{"formula": "GdFeO3-type LaTiO3", "case": "Cl dopant on an O site (4-fold site), substituted fraction x = 1/24", "xc": "SevenNet-l3i5 (machine-learned potential)", "substitution energy E_sub [eV]": 4.3}
{"formula": "Sc2VAlO6", "sg": "R3", "case": "Sn dopant on a vanadium site, substituted fraction x = 1/4", "xc": "r2SCAN+rVV10", "substitution energy E_sub [eV]": 3.2}